Formula	Symmetry	System	Method	Result
2H-WS$_{2}$	-	C$_{i}$, in the growth environment that most promotes this defect	r2SCAN+rVV10 with HSE06 band edges	defect formation energy at the valence band maximum (q = +1) 4.08 eV; defect formation energy at the valence band maximum (q = 0) 3.74 eV; defect formation energy at the valence band maximum (q = -1) 4.37 eV; defect formation energy at the valence band maximum (q = -2) 5.56 eV
LaTa$_{3}$O$_{9}$	No. 12	v$_{La}$, in the growth environment that most promotes this defect	r2SCAN with HSE06 band edges	defect formation energy at the valence band maximum (q = +1) 4.12 eV; defect formation energy at the valence band maximum (q = 0) 4.99 eV; defect formation energy at the valence band maximum (q = -2) 6.26 eV; defect formation energy at the valence band maximum (q = -3) 7.11 eV
Lu$_{5}$GaS$_{9}$	No. 2	H$_{i}$, in the growth environment that most promotes this defect	r2SCAN with HSE06 band edges	defect formation energy at the valence band maximum (q = +1) -0.12 eV; defect formation energy at the valence band maximum (q = -1) 3.92 eV
orthorhombic BaNiO₂	Cmcm, orthorhombic	V_O, at the allowed chemical potentials that minimize its formation energy	r2SCAN with HSE06 band edges	defect formation energy at the valence band maximum (q = +1) -0.05 eV; defect formation energy at the valence band maximum (q = 0) 1.20 eV; defect formation energy at the valence band maximum (q = -1) 3.12 eV